Task: estimate the r²SCAN with spin–orbit coupling result for hole transport in monoclinic BaSe2F10 [C2/c, #15].
Answer: Seebeck coefficient at 600 K (doping 1e+18 per cm³) 799 μV/K, Seebeck coefficient at 600 K (doping 1e+19 per cm³) 601 μV/K, Seebeck coefficient at 600 K (doping 1e+20 per cm³) 402 μV/K and Seebeck coefficient at 600 K (doping 1e+21 per cm³) 201 μV/K

Task: estimate the r²SCAN and r²SCAN+rVV10 result for MoP2O8 [P21212].
Answer: static permittivity 6.4

Q: What does r²SCAN+U give for orthorhombic ZnGaCrO4 [Imma, #74]?
A: The rms displacement along one axis at 298 K (Zn) is 0.069 Å, the rms displacement along one axis at 298 K (Ga) is 0.061 Å, the rms displacement along one axis at 298 K (Cr) is 0.056 Å and the rms displacement along one axis at 298 K (O) is 0.066 Å.

Task: estimate the DFT-r2SCAN result for Mo2N [I41/amd].
Answer: highest mode slope 3.2 cm-1/GPa, highest mode Gruneisen parameter 1.61, least Gruneisen parameter of modes from 50 cm-1 0.72 and bulk modulus 315 GPa
Experiment gives Mo2N (phase not stated) a bulk modulus of 301 GPa.

Task: estimate the DFT-r2SCAN result for rhombohedral Ba2YbBiO6 [R-3, #148] (absolute temperature 300 K).
Answer: median free path (heat carriers) 4.6 nm, median speed (heat carriers) 2.0 km/s and median lifetime (heat carriers) 2.7 ps

Task: estimate the HSE06 with spin–orbit coupling result for n-type carriers in monoclinic ScOF [P2_1/c, #14] (remark: The electrons are so heavy that they may hop rather than move in bands, which the calculation assumes).
Answer: Seebeck coefficient at 600 K (doping 1e+18 per cm³) -835 μV/K, Seebeck coefficient at 600 K (doping 1e+19 per cm³) -636 μV/K, Seebeck coefficient at 600 K (doping 1e+20 per cm³) -438 μV/K and Seebeck coefficient at 600 K (doping 1e+21 per cm³) -241 μV/K

Q: What does r²SCAN+rVV10 give for monoclinic AlCl3 [C2/m, #12] (absolute temperature 600 K)?
A: The cubic forces at classical thermal displacements percent of harmonic is 21, the four phonon percent of heat carrying phonons scattering is 12 and the tunnelling percent of conductivity is 9.

Q: What does DFT-r2SCAN give for BaRuIrGe2 [I-4m2]?
A: The plasma energy (a) is 3.0 eV and the plasma energy (c) is 4.4 eV.

Q: What does r²SCAN with spin–orbit coupling give for electrons in MgCd3Te4 [I-42m]?
A: The Seebeck coefficient at 300 K (doping 1e+18 per cm³) is -233 μV/K, the Seebeck coefficient at 300 K (doping 1e+19 per cm³) is -82 μV/K and the Seebeck coefficient at 300 K (doping 1e+20 per cm³) is -23 μV/K.

Task: estimate the HSE06 with spin–orbit coupling result for hole transport in monoclinic Li2BeH4 [P2_1/c, #14].
Answer: highest power factor over relaxation time (300 K) 17 ×10¹⁰ W/(m K² s), highest power factor over relaxation time (600 K) 30 ×10¹⁰ W/(m K² s) and highest power factor over relaxation time (900 K) 34 ×10¹⁰ W/(m K² s)

Q: What does r²SCAN+rVV10 give for tetragonal CsLiBr2 [P4/nmm, #129]?
A: The isochoric specific heat at 298 K is 0.319 J/(g K).

Task: estimate the r²SCAN+rVV10 result for hexagonal Cs6K3GaSb4 [P6_3/mmc, #194] (absolute temperature 300 K).
Answer: frequency below which heat is carried in 100 nm grains (50%) 26 cm-1 and frequency below which heat is carried in 100 nm grains (90%) 72 cm-1